Computed values

## Li$_{2}$PbF$_{6}$ in R3, rhombohedral, point defect Ni$_{Li}$ (site 1 of 2), 1-in-8 replacement
DFT-PBEsol results
remark: doubtful: the moment doesn't fit the electron count, so bands are partly filled on this k-mesh
total spin magnetic moment of the cell: 1.593 Bohr magnetons
largest on-site spin moment: 1.593 Bohr magnetons

## CrPt$_{6}$Sb in P4/mmm, tetragonal, neutral point defect Va$_{Sb}$, 32-site supercell
DFT-PBEsol results
remark: doubtful
total spin magnetic moment of the cell: 11.65 Bohr magnetons

## wurtzite ZnSe, point defect Ag$_{Zn}$, 1-in-18 replacement
DFT-PBEsol results
remark: doubtful
total spin magnetic moment of the cell: 0.205 Bohr magnetons
largest on-site spin moment: 0.028 Bohr magnetons

## Ni$_{2}$In$_{3}$ in P-3m1, trigonal, substitutional vanadium on the Ni site, 1-in-12 replacement
DFT-HSE06 results
remark: doubtful
total spin magnetic moment of the cell: 3.124 Bohr magnetons

## palmierite-type Ba$_{3}$V$_{2}$O$_{8}$, point defect Zr$_{V}$, 1-in-4 replacement
DFT-r2SCAN results
total spin magnetic moment of the cell: 1 Bohr magnetons
largest on-site spin moment: 0.413 Bohr magnetons

## Zn$_{2}$PBr in P-4m2, tetragonal, neutral point defect P$_{Zn}$, 32-site supercell
DFT-r2SCAN results
total spin magnetic moment of the cell: 1 Bohr magnetons
largest on-site spin moment: 0.367 Bohr magnetons

## In$_{4}$P$_{2}$AsSb in P-4m2, tetragonal, point defect Si$_{Sb}$, 1-in-4 replacement
SCAN+rVV10 results
remark: doubtful
total spin magnetic moment of the cell: 0.332 Bohr magnetons
largest on-site spin moment: 0.102 Bohr magnetons

## MgFePO5 in P1, neutral Fe vacancy, 32-atom cell
DFT (LDA) results
total spin magnetic moment of the cell: 4 Bohr magnetons
largest on-site spin moment: 3.148 Bohr magnetons

## zircon (ZrSiO$_{4}$), point defect W$_{Si}$, 1-in-6 replacement
mBJ results
total spin magnetic moment of the cell: 2 Bohr magnetons
largest on-site spin moment: 1.536 Bohr magnetons

## NiB$_{2}$SiO$_{6}$ in R-3, rhombohedral, point defect Bi$_{Ni}$, 1-in-7 replacement
PBEsol+SOC results
total spin magnetic moment of the cell: 10.99 Bohr magnetons
largest on-site spin moment: 1.526 Bohr magnetons
magnitude of the largest atomic orbital magnetic moment: 0.149 Bohr magnetons

## Mg2CdZn3O6 in Pm, neutral Mg vacancy (site 1 of 2), 24-atom cell
DFT-PBEsol results
remark: doubtful: the moment doesn't fit the electron count, so bands are partly filled on this k-mesh
total spin magnetic moment of the cell: 1.874 Bohr magnetons
largest on-site spin moment: 0.333 Bohr magnetons

## W$_{2}$Mo$_{2}$S$_{7}$Te in Pm, monoclinic, point defect Fe$_{Mo}$ (next to 5 S and 1 Te), 1-in-4 replacement
rVV10 results
total spin magnetic moment of the cell: 2 Bohr magnetons
largest on-site spin moment: 1.794 Bohr magnetons

## K$_{2}$PtTe$_{2}$ in C2/m, monoclinic, point defect P$_{Te}$, 1-in-14 replacement
DFT-PBEsol results
total spin magnetic moment of the cell: 1 Bohr magnetons
largest on-site spin moment: 0.250 Bohr magnetons

## FePdNi$_{6}$ in P-6m2, hexagonal, neutral point defect Va$_{Ni}$ (site 1 of 2), 24-site supercell
BEEF-vdW results
remark: doubtful
total spin magnetic moment of the cell: 19.87 Bohr magnetons

## TiMnRhSn in F-43m, neutral Sn vacancy, 32-atom cell
DFT-r2SCAN results
remark: doubtful: the moment doesn't fit the electron count, so bands are partly filled on this k-mesh
total spin magnetic moment of the cell: 22.11 Bohr magnetons
largest on-site spin moment: 3.277 Bohr magnetons

## NiGaAlO$_{4}$ in Imma, orthorhombic, point defect In$_{Ga}$, 1-in-4 replacement
DFT-r2SCAN results
remark: not the ground state
total spin magnetic moment of the cell: 8 Bohr magnetons
largest on-site spin moment: 1.660 Bohr magnetons